Computed values

harmonic transition-state theory on r2SCAN+rVV10//rev-vdW-DF2 gives Ir(hfac)(CO)2(ads) → Ir(hfac)(CO)(ads) + CO(ads) on Ir(211) bearing 7.7 O atoms per square nanometre (1.82 nm² cell, hfac: hexafluoroacetylacetonate) (remark: the same calculation in rev-vdW-DF2 missed its lab check on clean surfaces' barriers; the barrier may be far too high, as the path may not begin at the reactant's lowest pose; may be too fast, as any rise to the separated fragments isn't counted) a log10 of the forward rate constant in s⁻¹ (200 °C) of 6.4, a log10 of the forward rate constant in s⁻¹ (300 °C) of 7.6, a log10 of the forward rate constant in s⁻¹ (400 °C) of 8.5 and a log10 of the reaction probability per collision from the gas (300 °C, if the layer doesn't block it) of 0.0.